Calculated properties

PdLaSi in P-6m2 was studied in HISS+SOC (remark: without LO-TO splitting), where its top optical phonon equals 300 cm-1.

RhRuFeGe in F-43m was studied in HSE12 (remark: without LO-TO splitting), where its top optical phonon equals 245 cm-1.

Fe<sub>2</sub>Nb<sub>5</sub>Ta in I4/mmm was studied in PET-OMat-S (machine-learned potential) (remark: without LO-TO splitting), where its top optical phonon equals 227 cm-1.

Within HSE06, Ag<sub>2</sub>Au<sub>2</sub>CaBa in P-3m1 (at 8 GPa) (remark: without LO-TO splitting) is found to have a top optical phonon of 206 cm-1.

Within LDA, Ag2Al2STe3 in C2 (at 1.5 GPa) (remark: without LO-TO splitting) is found to have a top optical phonon of 413 cm-1.

Cd<sub>5</sub>SSe<sub>4</sub> in I-4 was studied in PBEsol (remark: without LO-TO splitting), where its top optical phonon equals 265 cm-1.

Ba2LuVO6 in Fm-3m was studied in PBEsol (remark: without LO-TO splitting), where its top optical phonon equals 765 cm-1.

PdV<sub>8</sub> in I4/mmm was studied in r2SCAN (remark: without LO-TO splitting), where its top optical phonon equals 332 cm-1.